Simulation summary

Rb$_3$Rh$_2$I$_9$ (P6$_3$/mmc) / HSE / calculated band gap 1.6 eV
BaV(BO$_3$)$_2$ (R-3), (10-14) surface, on: anion / r2SCAN+U / adsorption energy of H on an anion -0.70 eV
Sc$_6$NbTe$_7$I$_7$ (R32) / r2SCAN+D4 / barrier to sliding 0.14 meV/Å² / barrier to sliding, at the harder gap if there are two 0.23 meV/Å²
Cs$_2$PtTe$_2$ (C2/m) / r2SCAN+rVV10 / energy above competing phases -50 meV/atom
Zn$_2$InAsTe$_2$ (Pmn2$_1$) / DD-r2SCANH with spin-orbit coupling / calculated band gap 1.4 eV
Ag$_2$BiCu$_4$O$_8$ (I4/mmm), double counting: following, kelvin: 600 / r2SCAN+DMFT at 600 K / magnetic ions' share of the states at the poorer edge of the gap by DMFT, taken as 0 if there is no gap or a wide band sets it 0.00 %
In$_2$W$_3$O$_{12}$ (indium tungstate) (Pbcn) / HSE / calculated band gap 6.2 eV
Ni2Cu4InSb (P-4m2), (112) surface / RPBE (remark: relaxed again to a c axis 29% longer than its try's) / adsorption energy of H by RPBE -0.36 eV
LaNi2Rh3 (P6/mmm), (21-31) surface, no spin / r²SCAN / work function 4.1 eV
NaNi2AlO6 (Pmm2) / r2SCAN+U+rVV10 / shear modulus 40 GPa / Young's modulus 101 GPa
Mg$_3$WN$_4$ (Pm) / r²SCAN / calculated band gap 3.4 eV
Ba2BiTaO6 (C2/m), (011) surface / r²SCAN (remark: perhaps lowered by a distortion) / surface energy 0.7 J/m²
Ni4Cd2Ga3 (I4/mmm) / r²SCAN / shear modulus 45 GPa / Young's modulus 120 GPa
NbO(AsO$_4$) (P2$_1$/c), neutral O vacancy defect, oxygen-rich environment / r²SCAN / formation energy 2.0 eV
LaBiO2Se (Amm2) / r²SCAN / net magnetic moment 0.0 μB per atom
NaDyO$_2$ (C2/c) / r2SCAN+rVV10 / density 6.74 g/cm³ / energy above competing phases -128 meV/atom
Lu$_2$Cu$_2$O$_5$ (Pna2$_1$), (001) surface / r2SCAN+U+rVV10 / surface energy 1.5 J/m²
Co$_4$IrPd$_4$ (Cmcm) / r²SCAN / volume 13 Å³ per atom
CsTa24Si6Te24 (P4/m) / r2SCAN+rVV10 / net magnetic moment 0.0 μB per atom
Bi$_2$AsS$_2$ (C2/m) / r2SCAN+rVV10 / volume 26 Å³ per atom
La$_4$Zn$_3$O$_9$ (Pnma) / r2SCAN+U / net magnetic moment 0.0 μB per atom
HfTa$_8$Al (C2/m) / r²SCAN / formation energy 0.0 eV per atom
Hf$_7$N (P6$_3$/mmc), (10-12) surface / r²SCAN / surface energy 2.1 J/m²
ScZr2NbN4 (I-4m2) / r²SCAN / volume 12 Å³ per atom
K2CaSnSe4 (I-42m) / r2SCAN+rVV10 / density 4.00 g/cm³ / energy above competing phases 32 meV/atom / cohesive energy 3.63 eV/atom
Au$_2$GaGe$_3$As (Fmm2) / r²SCAN / formation energy 0.0 eV per atom
Sr$_4$Sb$_6$O$_{19}$ (Pn-3) / HSE / calculated least direct gap 4.05 eV
CaPtSn$_2$ (Immm) / r²SCAN / calculated band gap 0.0 eV
ZnSiSe (Pmn21), (010) surface / the study of adsorption in HSE06+D4 (starting from r2SCAN's structures) / adsorption energy of O by HSE06+D4 2.48 eV / adsorption energy of S by HSE06+D4 0.61 eV / adsorption energy of O less that of S by HSE06+D4 1.87 eV
GeSi$_{14}$C$_{15}$ (Cm) / r2SCAN+rVV10 / density 3.44 g/cm³ / energy above competing phases 25 meV/atom / cohesive energy 6.52 eV/atom
RbNdO$_2$ (R-3m) / r²SCAN / density 5.75 g/cm³ / energy above competing phases -109 meV/atom
Ba4Ni3V(P2O7)4 (P1) / r2SCAN+U / shear modulus 34 GPa / Young's modulus 85 GPa